Simulation summary

| crystal | system | functional | net p spin on the atom (in its PAW sphere) [electrons] |
|---|---|---|---|
| baddeleyite-type HfO2 | Li interstitial next to a Sc-for-Hf substitution, charge +1, spin 1/2, about C1 symmetry, nucleus: O with 1 Li at 2.07 Å, 2 Hf at 2.08 to 2.16 Å and 1 Sc at 2.10 Å, 2.62 Å from the atom with the most spin | hybrid DFT (HSE06) | 0.072 |